Calculated properties

Crystal, Method, Remark, Single-step barrier height in enthalpy at 298 K [kJ mol⁻¹], Single-step barrier height in Gibbs free energy at 298 K and 1 bar [kJ mol⁻¹], Single-step barrier height in Gibbs free energy at 500 K and 1 bar [kJ mol⁻¹], Single-step barrier height in Gibbs free energy at 700 K and 1 bar [kJ mol⁻¹]
gas-phase reaction Zr(iPr)Cl3 → ZrHCl3 + propene, ωB97M-V//PBE0-D3(BJ), not checked against measurements; the saddle lies below the separated products, 115.0, 119, 121, 122